adsorbed TiBr4 on the Al-terminated (110) surface of Al3Ti at a preadsorbed Al coverage of 17.1 atoms nm⁻² (cell cross-section 1.4 nm^2) was studied in optB88-vdW//rev-vdW-DF2 (remark: the same calculation in rev-vdW-DF2 missed its lab check on clean surfaces), where its surface binding energy of the adsorbate, Eb (negative if bound) equals -0.80 eV.
HfCp(NMe2)3 adsorbed on GaN(0001), with OH on three in four of the top Ga atoms and H2O on the rest (adsorbed as the whole molecule, 0.95 per square nanometre) was studied in RPBE-D3//r2SCAN+rVV10 (remark: not checked against measurements; the slab has an unscreened polarization field; the surface is metastable, as it has a lower form), where its adsorption energy, negative when adsorption is favourable equals -0.70 eV.
Within r2SCAN+rVV10//rev-vdW-DF2, H2O adsorbed on the (211) surface of rhodium precovered with 1.7 hfac per nm² (1.78 nm² cell, hfac: hexafluoroacetylacetonate) (remark: the same calculation in rev-vdW-DF2 missed its lab check on clean surfaces; the layer rearranges into a lower form than its reference; the search may have missed a lower arrangement of the layer; the slab's lower magnetic state isn't used) is found to have a surface binding energy of the adsorbate, Eb (negative if bound) of -1.21 eV.
SiCl4 adsorbed on the Si-precovered (13.7 nm⁻²), Co/Si-terminated (100) surface of CoSi (cell cross-section 1.17 nm^2) was studied in optB88-vdW//rev-vdW-DF2 (remark: the same calculation in rev-vdW-DF2 missed its lab check on clean surfaces), where its surface binding energy of the adsorbate, Eb (negative if bound) equals -0.55 eV.